Formula, Space group, Method, Result
Ca5TaN5, Pbcm, hybrid DFT (HSE06), calculated band gap 2.51 eV
C26H39Cl2N2O4Y, C2, r2SCAN+rVV10, bulk modulus 12 GPa
Sn2CuSrSe4, Cmcm, r2SCAN+rVV10, states at Fermi level with spin-orbit coupling 0.29 per eV per atom
ZrPd4Sb, Cmmm, DFT (r2SCAN), "electrons per atom (filled shells, Sb 5p) 3.4; band centre from the Fermi level (filled shells, Sb 5p) -4.38 eV"
Sn4PtNi3Ca2, P-4m2, DFT (r2SCAN), unscreened plasma energy of free electrons 4.73 eV; least unscreened plasma energy over polarisations 3.54 eV; lowest plasmon 13.89 eV; plasmonic quality −ε1/ε2 at 633 nm 0.64; sunlight absorbed by an opaque piece 37 %; daylight through a 10 nm film 40 %
Al3W4Y2C3, C2/c, DFT (r2SCAN), plasma frequency 2.15 eV; rms Fermi velocity 2.29 ×10⁵ m/s; resistivity times mean free path 26.2 ×10⁻¹⁶ Ω m²; lowest plasma frequency 1.95 eV; highest plasma frequency 2.41 eV; resistivity times mean free path along best axis 21.5 ×10⁻¹⁶ Ω m²
Zn4La5Ge, P4/mmm, DFT (r2SCAN), width of hyperbolic range 0.00 eV; mean interband ε2 from 800 to 2500 nm 38
ordered ScSb0.75P0.25, Cmmm, DFT (r2SCAN), wavelength (dip in reflectance) 580 nm; reflectance (dip in reflectance) 39 %
C12H8Br2N2O2, P21/c, r2SCAN+rVV10, electron mass (along b) 4.8 m_e
Ag2LiAsSe4, I-4, r2SCAN+rVV10, quadrupole coupling size (As) 0.760 MHz; highest NQR line (As) 0.380 MHz; field gradient Vzz (Se) 48.1 ×10²¹ V/m²; field gradient's asymmetry (Se) 0.21
InNi8Y3, R3m, DFT (r2SCAN), plasma frequency 2.48 eV; rms Fermi velocity 2.21 ×10⁵ m/s; resistivity times mean free path 18.7 ×10⁻¹⁶ Ω m²; lowest plasma frequency 2.19 eV; highest plasma frequency 2.61 eV; resistivity times mean free path along best axis 17.2 ×10⁻¹⁶ Ω m²
PbCH5SBr3, Pm, DFT (r2SCAN), "electrons per atom (filled shells, Pb 6s) 2.0; band centre from the valence band top (filled shells, Pb 6s) -7.13 eV; electrons per atom (filled shells, Pb 6p) 1.4; electrons per atom (filled shells, C 2p) 3.3; electrons per atom (filled shells, H 1s) 0.6; band centre from the valence band top (filled shells, H 1s) -6.31 eV"
C15H10F2O, P-1, r2SCAN+rVV10, calculated band gap 2.13 eV
YSc2HfS6, R3, DFT (r2SCAN), states at the Fermi level 0.49 per eV per atom
Ac2LiCsSe4, Cmcm, r2SCAN+rVV10, formation energy -2.06 eV/atom
Sn2NiY, Cmcm, DFT (r2SCAN), absorption of a small sphere in water (400 to 700 nm) 14 μm²/μm³; absorption of a small sphere in water (700 to 1350 nm) 5.9 μm²/μm³
Zn8Ni4Ca, I4/mmm, DFT (r2SCAN), "electrons per atom (filled shells, Ni 3d) 9.1; band centre from the Fermi level (filled shells, Ni 3d) -1.82 eV; electrons per atom (filled shells, Zn 3d) 10; band centre from the Fermi level (filled shells, Zn 3d) -7.52 eV"
Y5CaTe6, C2/m, r2SCAN+rVV10, field gradient Vzz (Ca) -0.17 ×10²¹ V/m²; field gradient's asymmetry (Ca) 0.01; quadrupole coupling size (Ca) 0.171 MHz; highest NQR line (Ca) 0.037 MHz
C9H15NO, P21, r2SCAN+rVV10, mean Bader charge (C) 0.22 e; mean Bader charge (H) 0.04 e; mean Bader charge (O) -1.28 e; mean Bader charge (N) -1.32 e
BiCa2F2, I4/mmm, DFT (r2SCAN), states at Fermi level with spin-orbit coupling 0.12 per eV per atom
MgCuSi2O6, C2/c, DFT (r2SCAN), net magnetic moment 0.00 μB/atom
Zn3Hf, P63/mmc, DFT (r2SCAN), field gradient Vzz (Hf) 10.7 ×10²¹ V/m²; field gradient's asymmetry (Hf) 0.00; quadrupole coupling size (Hf) 869 MHz; highest NQR line (Hf) 186 MHz; field gradient Vzz (Zn) 4.61 ×10²¹ V/m²; field gradient's asymmetry (Zn) 0.59
Au2Cu4Ni, I4/mmm, DFT (r2SCAN), plasma frequency 5.82 eV; rms Fermi velocity 6.81 ×10⁵ m/s; resistivity times mean free path 10.4 ×10⁻¹⁶ Ω m²; lowest plasma frequency 5.68 eV; highest plasma frequency 6.08 eV; resistivity times mean free path along best axis 9.89 ×10⁻¹⁶ Ω m²
Ga5NbTi6, Immm, DFT (r2SCAN), mean Bader charge (Ti) 1.03 e; mean Bader charge (Nb) -0.37 e; mean Bader charge (Ga) -1.16 e
BiCe3Rb4S8, R-3m, r2SCAN+rVV10, volume 29.3 Å³/atom
SnAg2SeS2, Cmc21, r2SCAN+rVV10, mean electron effective mass 0.11 m_e
ZrBaAs2, R-3m, r2SCAN+rVV10, unscreened plasma energy of free electrons 1.96 eV; least unscreened plasma energy over polarisations 1.80 eV; lowest plasmon 11.13 eV; sunlight absorbed by an opaque piece 60 %; daylight through a 10 nm film 46 %; width of hyperbolic range 0.00 eV
Mn2Nb6Ti, C2/m, DFT (r2SCAN), elastic constant (C46) 1.2 GPa
Ga2AuRhLa, P4/nmm, DFT (r2SCAN), width of hyperbolic range 0.00 eV; mean interband ε2 from 800 to 2500 nm 38
AgBSe2, C2/m, hybrid DFT (HSE06), calculated least direct gap 1.90 eV; calculated band gap with spin-orbit coupling 1.65 eV
RbCu3Se2, P-3m1, hybrid DFT (HSE06), calculated least direct gap 2.56 eV; calculated band gap with spin-orbit coupling 2.24 eV
SrP, P-62m, r2SCAN+rVV10, nearest neighbours (P–P) 2.25 Å; nearest neighbours (Sr–P) 3.03 Å